InNaS2 in R-3m / r2SCAN+rVV10 / computed Kane energy at the minimum direct band gap: 0.00 eV / computed absorption onset offset E_onset − E_g: 0.70 eV
Li3PO2S2 in P21/c, gap: G0W0, wavelength: 237, thickness: 500 / r2SCAN+rVV10 / computed Kane energy at the minimum direct band gap: 0.16 eV
Cs3LiNa2Sb2 in P63/mmc, gap: HSE06, wavelength: 589, thickness: 50 / DFT-r2SCAN / computed Kane energy at the minimum direct band gap: 0.00 eV
Ba2HfO6Sn in Fm-3m / DFT-r2SCAN / computed Kane energy at the minimum direct band gap: 0.00 eV
O5SnTi2 in P21/c / DFT-r2SCAN / computed Kane energy at the minimum direct band gap: 0.03 eV
Mg5TaO3N3 in Cm, gap: HSE06, wavelength: 1550, thickness: 500 / r2SCAN+rVV10 / computed Kane energy at the minimum direct band gap: 1.49 eV
Ag3CsS2 in C2/m / r2SCAN+rVV10 / computed Kane energy at the minimum direct band gap: 0.69 eV
Ba2Ca2OP2 in I4/mmm / DFT-r2SCAN / computed Kane energy at the minimum direct band gap: 2.11 eV
AsCdRb in P4/nmm / r2SCAN+rVV10 / computed Kane energy at the minimum direct band gap: 4.64 eV / computed absorption onset offset E_onset − E_g: 0.14 eV
AlMg4NaP4 in C2/m, gap: HSE06, wavelength: 450, thickness: 500 / DFT-r2SCAN / computed Kane energy at the minimum direct band gap: 0.38 eV
Cl4I2Rb2Te in I4/mmm / r2SCAN+rVV10 / computed Kane energy at the minimum direct band gap: 2.51 eV
AlAs2AuLi2 in Ibam, gap: HSE06, wavelength: 589, thickness: 500 / r2SCAN+rVV10 / computed Kane energy at the minimum direct band gap: 2.97 eV
CsYCdSe3 in Cmcm / DFT-r2SCAN / computed Kane energy at the minimum direct band gap: 1.57 eV
Ba3LuSb2O9 in Immm, gap: G0W0, wavelength: 285, thickness: 500 / DFT-r2SCAN / computed Kane energy at the minimum direct band gap: 1.85 eV
Br3CdIn in Pnma / r2SCAN+rVV10 / computed Kane energy at the minimum direct band gap: 0.34 eV
half-Heusler LuPtSb / r2SCAN+rVV10 / computed Kane energy at the minimum direct band gap: 7.58 eV / computed absorption onset offset E_onset − E_g: 0.16 eV